AlMe3 adsorbed on β-Si3N4(0001) with 6.0 NH2 and 6.0 NH per nm², not dissociated, surface concentration 0.67E14 cm-2; ωB97M-V//r2SCAN+rVV10 (remark: not checked against measurements); E_ads (vs. ½ Al2Me6): -0.97 eV
Cl substituting for Ir at the Σ3 (111)[1-10] symmetric tilt grain boundary in CsCl-type IrAl, one solute atom per 0.62 nm²; DFT (PBEsol) (remark: not checked against measurements; the solute relaxes over 1 Å off that site); min E_seg vs. substitutional solute in bulk IrAl (E_seg < 0: segregation favored): -2.59 eV
tetragonal zirconium(IV) oxide (P42/nmc), Nb_Zr; DD-RSH-CAM (remark: this method missed its lab check on levels); spectral width of the emission at T = 300 K (h⁺ capture, initial q = 0): 0.76 eV
the aqueous conversion of [VO2(C3H2O4)(H2O)]⁻ (distorted trigonal bipyramidal, singlet, ligand bound by 2 carboxyl O) to [VO2(C3H2O4)(H2O)2]⁻ (octahedral, singlet, ligand bound by 2 carboxyl O), balanced by liquid water; ligand, in any protonation state: malonate; PBE0-D3(BJ)/SMD//B3LYP-D4 with no outer waters (remark: not checked against measurements); ΔG° at 25 °C: 23.1 kJ mol⁻¹
clean Co(0001), HfCl4 adsorbed on a full inhibitor layer of acetic acid (bound by AcOH → C2H3O2* + ½ H2; 6.8 per nm²), less one molecule per cell,, 1.47 nm² of surface per supercell; r2SCAN+rVV10 (remark: not checked against measurements; the inhibitors move aside, over an unknown barrier); energy change on adsorption of the intact molecule (negative if bound): -2.28 eV
atomic I adsorbed on Al-terminated θ-CuAl2(001); rev-vdW-DF2; change in zero-point vibrational energy (ZPVE) upon adsorption: 0.01 eV; sum of net atomic Bader charges over the adsorbate: -0.72 e; adsorption-induced work function change at a coverage of one adsorbate per 1.46 nm²: 0.02 eV; highest adsorbate normal-mode frequency (harmonic approximation): 99 cm⁻¹
amorphous phase of In-Ga-Zn-O with 3:2:1 cation stoichiometry, O atom (bonded to 3 In and 1 Ga at 1.87 to 2.40 Å), non-defective cell, melt-quench realization 1; LAK on r2SCAN geometries (remark: such values missed their lab check; a learned potential made the glass); ¹⁷O quadrupole coupling constant (C_Q): -2.31 MHz
hydroxylated m-HfO2(-111) slab with 2.3 singly coordinated and 2.3 bridge-bonded OH groups per nm² of surface, C atom (bonded to 2 H, C and Al; C-C 1.54 Å, C-Al 2.01 Å) of intact adsorbed AlEt3, θ = 0.76 nm⁻²; r2SCAN ΔSCF on r2SCAN+rVV10 geometries (remark: its lab check passed, but had no case like this; a bond of the surface opens); C 1s XPS peak position on a binding-energy scale zeroed at the adsorbate-free surface's vacuum level and calibrated with one measured line: 288.13 eV
clean Ir(111), reaction HfCl4 → HfCl3* + Cl*, 10 Pa gas pressure, 1.02 nm² cell; transition-state theory on rev-vdW-DF2//r2SCAN+rVV10 (remark: this method missed its lab check on sticking probabilities; the product can fall back, so it assumes a further step that takes 1 s); log₁₀ of the net reaction rate per surface site (s⁻¹) at 150 °C, side reactions ignored: -3.2; log₁₀ of the net reaction rate per surface site (s⁻¹) at 250 °C, side reactions ignored: -2.4; log₁₀ of the net reaction rate per surface site (s⁻¹) at 350 °C, side reactions ignored: -2.3; log₁₀ of the net reaction rate per surface site (s⁻¹) at 450 °C, side reactions ignored: -3.5
clean Mo(110), reaction MoCl5 → MoCl4* + Cl* at a full inhibitor layer of 1-octanethiol (bound by OctSH → C8H17S* + ½ H2; 5.9 per nm²), 1.54 nm² of surface per supercell; r2SCAN+rVV10 (remark: not checked against measurements; the top may be a constrained point on the way into the layer); ΔETS (vs. separated reactants): 1.69 eV
amorphous phase of In-Ga-Zn-O with 2:1:1 cation stoichiometry, In atom (bonded to 5 O; 3.10 Å from the defect) at an O vacancy holding two H (charge 0; as two H on metals; the missing O was bonded to 3 In and 1 Zn; nearest metals In at 2.0 Å, In at 2.2 Å, In at 2.3 Å, Zn at 3.1 Å and Ga at 3.6 Å); HSE06 on r2SCAN geometries (remark: such values missed their lab check, which had only other elements; a learned potential made the glass; the sign means little, as η is near 1); ¹¹⁵In NMR quadrupolar coupling parameter C_Q: -177 MHz
reaction C2* → 2 C* on Co/Si-terminated CoSi(100) precovered with 15.4 Si per nm², slab area 1.17 × 10⁻¹⁴ cm² per cell; r2SCAN+rVV10//rev-vdW-DF2 (remark: not checked against measurements; the surface itself rearranges; the slab's lower magnetic state isn't used); ΔrE for separately adsorbed species: -0.81 eV
gas-phase dissociative electron attachment e⁻ + HfCl2(NEt2) → HfCl(NEt2) + Cl⁻; PBE0-D3(BJ)//ωB97X-D3(BJ) (remark: not checked against measurements; the spin-orbit correction may lower a closed shell slightly too much); Eth (thermochemical, 0 K): 1.75 eV
rock-salt magnesium monoxide, Sb_Mg, in the q = +3 charge state; HSE06 hybrid DFT; distance between Sb and its 6 nearest O neighbours: 1.98 Å; harmonic antimony–oxygen stretch constant for the 6 closest oxygen atoms: 12.1 eV/Å²
reaction MoO2Br2* + Si* → MoO2Br* + SiBr* on Si-terminated Mo3Si(110); optB88-vdW//rev-vdW-DF2 (remark: this method puts whole depositions too far uphill); ΔrE for separately adsorbed species: 0.26 eV
a-SiO2 with 4.1 Si-CH3 groups/nm², etch step (*O)2Si(CH3)2 + HF(g) + H2O(g) → (*O)2SiF(CH3) + CH4(g) + H2O(g) (HF replacing CH3, with H2O as the proton's relay), central Si with r(Si–O) = 1.64, 1.65 Å and r(Si–C) = 1.84, 1.85 Å before reaction, scissile bond 1.85 Å, A_cell = 1.45 nm²; HSE06-D3(BJ)//r2SCAN+rVV10 (remark: not checked against measurements; a better way to the gas may need less; may include the release of crowding strain; one patch of a glass that a learned potential made; one site of one small amorphous model); desorption energy E_des of both gas-phase products: 0.49 eV
cubic calcium difluoride (Fm-3m), Cl_F; r2SCAN meta-GGA; number of unpaired electrons in the +4 charge state: 0.0; number of unpaired electrons in the +2 charge state: 0.0; number of unpaired electrons in the +1 charge state: 1; number of unpaired electrons in the 0 charge state: 0.0; Cl site-projected magnetic moment inside the PAW augmentation sphere, defect charge +1: 0.50 μB
dissociation of SiClN(C(CH3)(NCH3))(CH3)* into SiN(C(CH3)(NCH3))(CH3)* and Cl* on Ni-terminated δ-Ni2Si(100) (cell axes b < a < c); RPBE//rev-vdW-DF2 (remark: not checked against measurements; the surface itself rearranges); ΔrE for separately adsorbed species: -0.29 eV
otherwise clean Si(001)-2×1, reaction PHC(CH3)3* → PC(CH3)3* + H* (decomposition of an adsorbed fragment; the group's H moves to a surface Si atom that is three or more bonds from its site, and its P atom bonds to a surface Si atom that is two bonds from its site) at the two atoms of one dimer (Si-PHC(CH3)3 and Si-H), 2.36 nm² cell; HSE06-D3(BJ)//r2SCAN+rVV10 (remark: r2SCAN+rVV10 missed its lab check on barriers); Ea: 1.12 eV; reverse barrier height Eb,rev: 1.38 eV
hydrogen-terminated germanium (110) with one Ge-H bond per top-layer atom, etch step (*Ge)(*GeH)2GeH + HBr(g) → (*Ge)(*GeH)GeHBr + *GeH2 (HBr breaking the Ge-Ge chain bond), simulation box with 1.36 nm² in-plane area; r2SCAN+rVV10; difference in outward supercell dipole between the transition state and the starting surface (TS minus surface): -0.77 e Å; TS Hirshfeld charge (reacting Br atom): -0.34 e; TS Hirshfeld charge (reacting H atom): -0.05 e; outward dipole moment of the cell with the products adsorbed, relative to the unreacted surface: -0.20 e Å
clean Ru(0001), inhibitor layer of butyltrihydroxysilane (bound by Si(nBu)(OH)3 → SiC4H11O3* + ½ H2), 1.57 nm² of surface per supercell; optB88-vdW//r2SCAN+rVV10 (remark: r2SCAN+rVV10 missed its lab check on layers' densities and losses); reaction energy per added molecule from 3.8 to 4.4 per nm²: -2.52 eV; reaction energy per added molecule from 4.4 to 5.1 per nm²: -1.14 eV; reaction energy per added molecule from 5.1 to 5.7 per nm²: -0.39 eV
Si0.5Ge0.5(100) 2×1 with a single F bonded to each dimer atom, etch step (*Ge)2(*GeF)SiF + HF(g) → (*Ge)2SiF2 + *GeHF (HF breaking the Si-Ge dimer bond), starting geometry around one Si atom: Si-F bond of 1.59 Å, Si-Ge bonds of 2.38, 2.39 and 2.46 Å, in a cell of 1.22 nm²; rev-vdW-DF2//r2SCAN+rVV10 (remark: not checked against measurements; one random arrangement of the alloy); reactant adsorption energy before reaction (negative means binding): -0.35 eV; energy change from the separated reactants to the product: -1.49 eV
wurtzite-type Al0.67Sc0.33N with magnesium substituted on 2.08% and titanium on 2.08% of the cation sites, relaxed lattice parameters and positions (zero stress), one Al30Sc16TiMgN48 SQS, no configurational averaging; r2SCAN+rVV10 (remark: this method missed its lab check); ε∞ perpendicular to c: 5.05; ε∞ parallel to c: 5.33
cubic gold (Fm-3m), freestanding 3.1 nm thick membrane with (111) surface orientation, made, decomposed using atomic-sphere projections, conduction along [10-1] at 300 K, film of 13 atomic planes; r2SCAN meta-GGA; relative contribution of atomic layer 7 from the top to the ballistic conductance: 7.7 %